First-principles data

Within r2SCAN, amorphous Ti60B40 (remark: a learned potential made the glass) is found to have a density of 4.446 g/cm³, a mean coordination of 11.3, a mean bond length of 2.586 Å and a formation energy of -0.406 eV/atom.

Within r2SCAN, amorphous Sc36Hf34Zr30 oxide (remark: a learned potential made the glass) is found to have a static dielectric constant of 21.5.

Within r2SCAN+rVV10, melt-quenched amorphous Zr0.9Al0.1Ox (remark: a learned potential made the glass) is found to have a density of 5.270 g/cm³, a Young's modulus of 127 GPa, a mean coordination of the cations of 6.27, a mean bond length of 2.106 Å and a formation energy of -3.62 eV/atom.

Within r2SCAN, melt-quenched amorphous Zr0.56La0.44O1.78 (remark: a learned potential made the glass) is found to have a static dielectric constant of 24.8.

amorphous Hf47Si31Zr13Mg9 oxide was studied in r2SCAN+rVV10 (remark: a learned potential made the glass), where its density equals 6.330 g/cm³, its Young's modulus equals 120 GPa, its mean coordination of the cations equals 5.51, its mean bond length equals 2.000 Å and its formation energy equals -3.41 eV/atom.

a-Ni0.56Si0.23Mo0.14B0.07 was studied in r2SCAN (remark: a learned potential made the glass), where its density equals 7.868 g/cm³, its mean coordination equals 11.9, its mean bond length equals 2.500 Å and its formation energy equals -0.256 eV/atom.

amorphous Si<sub>32.8</sub>Ca<sub>3.8</sub>B<sub>3.4</sub>Zr<sub>2.6</sub>O<sub>13.2</sub>N<sub>44.2</sub> was studied in r2SCAN with HSE06's shift (remark: a learned potential made the glass), where its calculated Tauc gap equals 3.90 eV and its refractive index at 633 nm equals 1.979.

Within r2SCAN with HSE06's shift, melt-quenched amorphous indium gallium oxide (In0.95Ga0.05O1.5) (remark: a learned potential made the glass) is found to have a refractive index at 633 nm of 2.148.

Within r2SCAN with HSE06's shift, melt-quenched amorphous Hf0.53Lu0.47O1.77 (remark: a learned potential made the glass) is found to have a calculated Tauc gap of 5.48 eV and a refractive index at 633 nm of 2.039.

amorphous In47Zn31Si16Sn6 oxide was studied in r2SCAN+rVV10 (remark: a learned potential made the glass), where its density equals 5.801 g/cm³, its Young's modulus equals 104 GPa, its mean coordination of the cations equals 4.98, its mean bond length equals 2.043 Å and its formation energy equals -1.95 eV/atom.

Within a learned potential, amorphous Si51Al31Y18 oxynitride with 37% N is found to have a density of 3.345 g/cm³, a number density of 81.54 atoms/nm³ and a mean coordination of the cations of 4.557.

melt-quenched amorphous Hf0.67Ti0.25Ta0.08O2.04 was studied in r2SCAN with HSE06's shift (remark: a learned potential made the glass), where its calculated Tauc gap equals 4.40 eV and its refractive index at 633 nm equals 2.153.

Within r2SCAN with HSE06's shift, melt-quenched amorphous Al0.63Si0.37O1.69 (remark: a learned potential made the glass) is found to have a calculated Tauc gap of 6.09 eV and a refractive index at 633 nm of 1.607.

Within r2SCAN+rVV10, melt-quenched amorphous Hf0.46Al0.24La0.24Ti0.06O1.76 (remark: a learned potential made the glass) is found to have a density of 7.101 g/cm³, a Young's modulus of 129 GPa, a mean coordination of the cations of 6.11, a mean bond length of 2.161 Å and a formation energy of -3.62 eV/atom.

Within r2SCAN with HSE06's shift, amorphous Sn78Ge22 oxide (remark: a learned potential made the glass) is found to have a refractive index at 633 nm of 2.030.

Within r2SCAN+rVV10, amorphous Si75Ba15Al10 oxynitride with 16% N (remark: a learned potential made the glass) is found to have a density of 3.059 g/cm³, a Young's modulus of 84.9 GPa, a mean coordination of the cations of 4.59, a mean bond length of 1.975 Å and a formation energy of -2.74 eV/atom.